Calculated properties

ordered Mg0.5Hg0.5In2S4 in F-43m, cubic by LDA (remark: doubtful: it includes the strain energy of another functional's geometry) -> formation energy -0.78 eV/atom
ordered GaSb0.5P0.5 in P-4m2, tetragonal by PBEsol (remark: doubtful: it includes the strain energy of another functional's geometry) -> alloy formation enthalpy from the F-43m parent compounds GaSb and GaP 63.44 meV atom⁻¹